* WCl₅⁻ + H₂O channel of dissociative attachment to WCl₅(OH₂) in the gas phase: r²SCAN-D4//ωB97X-D3(BJ) (remark: not checked against measurements) thermochemical threshold energy at 0 K -2.49 eV
* gas-phase dissociative electron attachment e⁻ + MoCp(allyl)(CO)2 → MoCp(CO)2⁻ + allyl: r²SCAN-D4//ωB97X-D3(BJ) (remark: not checked against measurements) thermochemical threshold energy at 0 K 1.56 eV
* Te(SiH₃)⁻ + SiH₃ channel of dissociative attachment to Te(SiH₃)₂ in the gas phase: B2GP-PLYP-D3(BJ)//ωB97X-D3(BJ) (remark: not checked against measurements) thermochemical threshold energy at 0 K 0.39 eV
* gas-phase dissociative ionization e⁻ + TiCpF → TiCp + F⁺ + 2 e⁻: B2GP-PLYP-D3(BJ)//ωB97X-D3(BJ) (remark: not checked against measurements; a ground state's spin is unsure) thermochemical threshold energy at 0 K 24.11 eV